First-principles data

monoclinic Cd₃BeSeTe₃ (space group Cm)
functional: r²SCAN
Debye temperature (elastic): 187.2 K

orthorhombic AlGaNP (space group Pmc2₁)
functional: MACE-MPA-0 (machine-learned potential)
Debye temperature (elastic): 452.9 K

orthorhombic WNb₂Ge₆ (space group C222)
functional: PET-OMAD-S (machine-learned potential)
Debye temperature (elastic): 439.2 K

orthorhombic Ni₂Ru₂Mo (space group Fmm2)
functional: r²SCAN
Debye temperature (elastic): 457.8 K